First-principles data

With DFT-HSE06, we obtain for ordered Cs1.5Rb0.5NaAs (P3m1) a theoretical VBM–CBM gap of 0.9 eV.
With DFT-HSE06, we obtain for CsYTe3O8 (R-3) a theoretical VBM–CBM gap of 4.7 eV.